DFT results

Hf₃Pt₄Si₄ [C2/m], Sb substitutional on Si (Sb_Si) (next to 3 Hf and 6 Pt), sublattice concentration 1/12 by mBEEF → density of states N(E) averaged over approximately E_F ± 0.4 eV 0.304 states/eV per atom